NaZn4As3 [R-3m], under uniaxial strain of +1.6% in the [11-20] direction, other dimensions fixed by WC -> theoretical bandgap energy 0.0 eV